At the r²SCAN level, a (111)-oriented film of Ti3Ga (film thickness ~9 Å) shows a work function of 4.30 eV.
At the HISS level, the (100) surface of CaMnSb2 (P4/nmm) (10.7 Å film) (remark: not the ground state; doubtful) shows a work function of 4.26 eV.
At the HSE level, the (1 0 0) surface of HfZr2Cr2N5 (C2/m) (10.4 Å thick film) (remark: doubtful) shows a work function of 3.04 eV.
At the HSE level, the (100) surface of RhAu3Cu4 (C2/m) (4.0 Å film) shows a work function of 5.01 eV.
According to r²SCAN+SOC, the (1 0 1) surface of HfCuGe2 (P4/nmm) (6.9 Å thick film) has a work function of 4.99 eV.
According to r²SCAN, the (0 0 1) surface of ZrCo4Ge6 (I-42m) (12.8 Å thick film) has a work function of 5.07 eV.
According to HSE, a (0001)-oriented film of Rh2Pd3 (slab thickness ca. 11 Å, Miller indices {111} referred to the underlying cubic lattice) has a work function of 5.08 eV.
At the GGA-PBEsol level, a (100)-oriented film of LuFe4Ge2 (t ≈ 10 Å, outermost Ge atoms replaced with Sn) shows a work function of 4.43 eV.
According to r²SCAN, the (0 1 0) surface of Hf2Se3 (P2_1/m) (7.3 Å thick film) has a work function of 4.55 eV.
At the HSE level, the (0 1 0) surface of Cu6Zn5Al (Cmmm) (6.3 Å thick film) shows a work function of 4.62 eV.
According to HSE, the (0 1 0) surface of Sc2Pt4AlSi (Amm2) (5.3 Å thick film) has a work function of 4.07 eV.
According to rev-vdW-DF2, the (0 0 1) surface of La2PdAl2 (C2/m) (9.2 Å thick film) (remark: doubtful: the cells may differ in a second way, such as a distortion that only some of them made, so their differences needn't come from the stated change) has a work function of 2.97 eV.
At the HSE level, the (1 0 1) surface of Cr2CoB2 (P4/mbm) (7.8 Å thick film) shows a work function of 4.04 eV.
At the r²SCAN+SOC level, the (110) surface of Ti2WCu (P4/mmm) (4.5 Å film) shows a work function of 4.21 eV.
At the GGA-PBEsol level, the (110) surface of In2SbTe (P4/mmm) (12.2 Å film) shows a work function of 4.39 eV.
At the r²SCAN+SOC level, a neutral selenium-on-molybdenum antisite (Se_Mo) (site 3 of 4) in a sheet of TiMo4S8Se2 (30-atom supercell) (remark: doubtful) shows a work function of 5.66 eV.